Computed values

| crystal | space group | functional | lowest optical phonon at the zone centre (negative if imaginary) [cm⁻¹] |
|---|---|---|---|
| Pb5SSe2Te2 | R3m | MACE-MPA-0 (machine-learned potential) | 21.14 |
| CHfNW | P3m1 | PET-OMAD-S (machine-learned potential) | 124.2 |